r2SCAN meta-GGA predicts that rocksaline MgMoN2 (-1% uniaxial strain along [0001]) has an E(ε) − E(0) of 1.617 meV/atom and a uniaxial stress σ (positive in tension) of -5.403 GPa.